DFT results

Crystal	System	Method	Remark	O 1s core-level binding energy (CLBE, from the surface's pre-adsorption vacuum level, aligned to one measured peak) [eV]	O 1s core-level shift with respect to the substrate line [eV]	Initial-state term of ΔEB(O 1s) relative to the substrate line [eV]	Screening component of the substrate-referenced oxygen 1s binding-energy shift [eV]
aminated monoclinic HfO2(001) (bridging NH2: 3.8 nm⁻², bridging OH: 3.8 nm⁻²)	surface O atom (bonded to N and 2 Hf; accepting an H bond from O; 0.6 Å below the adsorbate-free surface's top heavy atom) beside reacted ClF3 (split into ClF (with no bond to the surface) and 2 × F (on Hf)), coverage 0.95 per nm²	r2SCAN ΔSCF on r2SCAN+rVV10 geometries	its lab check passed, but had no case like this; the surface is metastable, as it has a lower form; other products may be lower	537.32	2.61	1.93	0.68